CuAl2 (#140), isolated 3.96 nm thick (110) slab, 37 atomic layers, symmetric Al termination, as-cut d12 = 1.35 Å to the subsurface Al layer, T = 300 K, I ∥ [001], atomic-sphere projection by DFT (r2SCAN) => layer-resolved ballistic conductance fraction (layer 7 from the top, Cu plane) 6.0 %, layer-resolved ballistic conductance fraction (layer 8 from the top, Al plane) 1.2 %, layer-resolved ballistic conductance fraction (layer 9 from the top, Al plane) 2.5 %, layer-resolved ballistic conductance fraction (layer 10 from the top, Al plane) 1.1 %, layer-resolved ballistic conductance fraction (layer 11 from the top, Cu plane) 6.0 %, layer-resolved ballistic conductance fraction (layer 12 from the top, Al plane) 1.2 %
Ga2O3 in the amorphous phase, O atom (neighbours Ga at 1.87 Å (which has 5 O), Ga at 1.88 Å (4 O), Ga at 1.94 Å (5 O); 2.79 Å from the defect) at an O vacancy holding one H (charge +1; as H on metal; the missing O was bonded to 3 Ga; nearest metals Ga at 1.8 Å, Ga at 2.0 Å, Ga at 2.3 Å, Ga at 3.1 Å and Ga at 3.2 Å) by HSE06 ΔSCF on r2SCAN geometries (remark: not checked against measurements; a learned potential made the glass; without the cell's charged background, about 0.2 eV higher per unit of positive charge) => O 1s core-level shift (CLS) from the mean O binding energy in the pristine film 0.54 eV